Calculated properties

With PBE, we obtain for the (10-10) surface of CoPd in R-3m (4.6 Å film) (remark: doubtful: it includes the strain energy of another functional's geometry) an E_surf of 1.9 J/m².
Calculations on a sheet of ZnSiS3 in R3m (1 layer) with PET-OMat-S (machine-learned potential) (remark: doubtful: it includes the strain energy of another functional's geometry) yield a heat of formation of -0.4 eV per atom.
With PBEsol, we obtain for the (11-20) facet of Li₂TaSbO₆ in R-3, rhombohedral (5.2-Å-thick slab) an avg. NN distance rNN of 1.910 Å, a vertical distance between the film's topmost and bottommost nuclei of 4.742 Å and a minimum distance between any two atoms of 1.794 Å.
Calculations on the (010) facet of iron tetraboride (FeB₄) in Pnnm, orthorhombic (7.9-Å-thick slab) with r²SCAN yield an average DOS within approximately ±0.2 eV of the Fermi level of 0.298 states/eV per atom, a spin polarisation near the Fermi level of -32.32 % and a highest spin moment of any atom of 1.103 Bohr magnetons.
Calculations on potassium iodide (KI) in Immm, orthorhombic (biaxially strained by -2.25% in the (110) plane) with PBEsol yield a unit cell dimension a of 4.849 Å, a b-axis length of 5.055 Å and a lattice parameter c of 6.857 Å.
Calculations on the (010) facet of In₂AlP₂Sb in Imm2, orthorhombic (10.7-Å-thick slab) with PBE yield an E_surf of 0.6 J/m².
Calculations on the point defect P_O (site 2 of 10) in MgGe₂O₅ in Pc, monoclinic (1 in every 20 substituted) with PBE+D3 (remark: doubtful: it includes the strain energy of another functional's geometry) yield a ΔE_sub of 4.2 eV.
Calculations on a film, in (001) orientation, of HfNi₄As₂ (thickness ≈ 8 Å, indices referred to the ordered cell, Fe substituted for the outermost Ni) with PBE yield an average DOS within approximately ±0.2 eV of the Fermi level of 1.012 states/eV per atom, a spin polarisation near the Fermi level of -56.39 % and a highest spin moment of any atom of 2.573 Bohr magnetons.